First-principles data

Crystal, Symmetry, Case, Functional, Result
MgCdIn₄S₈ (magnesium cadmium indium sulfide), F4̄3m, "substitutional Zn on the In site, with 12.5% zinc", r2SCAN, net spin moment of the cell 0.994 μB; largest spin moment on one atom 0.092 μB
Al₆As₃PSb₂, C2, -, PET-OMat-S (machine-learned potential), longitudinal speed of sound in a polycrystal 5.467 km/s; transverse speed of sound in a polycrystal 3.099 km/s; elastic Debye temperature 350.2 K